Computed values

| Formula | Symmetry | Case | Method | V/N [Å^3/atom] |
|---|---|---|---|---|
| ordered Ga1.5Al0.5O3 | Cm | at p = 9 GPa | DFT-PBEsol | 9.8 |
| WPdSi | Cm | - | DFT (r2SCAN) | 14.5 |